DFT results

HSE06 gives SnSiGe3 (C2/m) a formation energy referenced to the C2/m phases of SnSi4 and SnGe4 of 2.547 meV per atom.